DFT results

According to DFT-LDA, FeCo2Ni5 (space group P2/m) (remark: doubtful: it includes the strain energy of another functional's geometry) has a formation energy referenced to the P2/m phases of Co3Ni5 and Fe3Ni5 of -2.301 meV atom⁻¹.